Within r2SCAN+rVV10, the etch step F(g) → F (on the site's own Si), with none of the surface's bonds parted (the first reaction of F• near the Si-Si back bond of (*Si)3SiF) on Si(111) with one F on each top Si atom (lateral cell area of 1.15 nm²) (remark: its electronic state is in doubt) is found to have a zero-point energy correction to the reaction energy, from separated reactants to product of 0.05 eV.
The etch step (*Ge)(*Si)SiCl2 + H(g) → (*Ge)SiHCl2 + *Si• (H• breaking the Si-Si back bond; once the site has reacted with 1 Cl2) on Si0.5Ge0.5(100)-(2×1), with one Cl on each dimer atom (1.22 nm² cell) was studied in r2SCAN+rVV10 (remark: includes the strain of a crowded layer; one random arrangement of the alloy; other bonds change too), where its zero-point energy correction to the reaction energy, from separated reactants to product equals 0.21 eV.